{"compound": "Tl2PtSe2", "space_group": "Cmmm, No. 65", "method": "HSE06", "calculated Eg^dir [eV]": 0.95}
{"compound": "Nb3SnH", "space_group": "P42/mmc", "method": "r2SCAN", "volume per atom [A^3/atom]": 15}
{"compound": "Ca3Pt2Zn2P4", "space_group": "P-3m1", "method": "r2SCAN", "formation energy [eV per atom]": -1.1}
{"compound": "Zr2RhIn8", "space_group": "P4/mmm, No. 123", "method": "r2SCAN", "K0 [GPa]": 89}